Calculated properties

When the gas-phase reaction MoOF4 + SiCl(OSiH3)3 → MoOClF3 + SiF(OSiH3)3 (second reactant: a molecular model of a chloride; surface modeled: silica) is calculated with transition-state theory with Eckart tunneling on ωB97M-V//ωB97X-D3(BJ) (remark: not checked against measurements), the log10 of the high-pressure-limit rate constant (cm³ molecule⁻¹ s⁻¹) at 100 °C is -24.6, the log10 of the high-pressure-limit rate constant (cm³ molecule⁻¹ s⁻¹) at 200 °C is -22.7, the log10 of the high-pressure-limit rate constant (cm³ molecule⁻¹ s⁻¹) at 300 °C is -21.5 and the log10 of the high-pressure-limit rate constant (cm³ molecule⁻¹ s⁻¹) at 400 °C is -20.6.
We ran transition-state theory with Eckart tunneling on r2SCAN-D4//ωB97X-D3(BJ) on the protolytic elimination of HCl from Nb(CH3O)Cl4 + CH3OH to form Nb(CH3O)2Cl3 in the gas phase (remark: the same calculation in ωB97M-V missed its lab check on rates; overstated, as the saddle lies below the reactants) and found that its log10 of the high-pressure-limit rate constant (cm³ molecule⁻¹ s⁻¹) at 100 °C is -12.7, its log10 of the high-pressure-limit rate constant (cm³ molecule⁻¹ s⁻¹) at 200 °C is -13.1, its log10 of the high-pressure-limit rate constant (cm³ molecule⁻¹ s⁻¹) at 300 °C is -13.3 and its log10 of the high-pressure-limit rate constant (cm³ molecule⁻¹ s⁻¹) at 400 °C is -13.5.
We ran transition-state theory with Eckart tunneling on r2SCAN-D4//ωB97X-D3(BJ) on the gas-phase ligand exchange Hf(N(CH3)2)3Cp + AlH3 → HfH(N(CH3)2)3 + AlH2Cp (remark: not checked against measurements; in ωB97M-V at 300 °C it's limited by the products' separation, so only an upper bound; overstated, as the saddle lies below the reactants; the pair may be trapped as a complex) and found that its log10 of the high-pressure-limit rate constant (cm³ molecule⁻¹ s⁻¹) at 100 °C is -18.4, its log10 of the high-pressure-limit rate constant (cm³ molecule⁻¹ s⁻¹) at 200 °C is -16.0, its log10 of the high-pressure-limit rate constant (cm³ molecule⁻¹ s⁻¹) at 300 °C is -14.5 and its log10 of the high-pressure-limit rate constant (cm³ molecule⁻¹ s⁻¹) at 400 °C is -13.5.
We ran transition-state theory with Eckart tunneling on CCSD(T)//ωB97X-D3(BJ) on VOCl3 + SiHCl3 → VO(SiCl3)Cl2 + HCl (silylation, gas phase) (remark: not checked against measurements; its basis overbinds saddles with such heavy atoms, so the barrier is probably too low) and found that its log10 of the high-pressure-limit rate constant (cm³ molecule⁻¹ s⁻¹) at 100 °C is -38.7, its log10 of the high-pressure-limit rate constant (cm³ molecule⁻¹ s⁻¹) at 200 °C is -33.6, its log10 of the high-pressure-limit rate constant (cm³ molecule⁻¹ s⁻¹) at 300 °C is -30.2 and its log10 of the high-pressure-limit rate constant (cm³ molecule⁻¹ s⁻¹) at 400 °C is -27.9.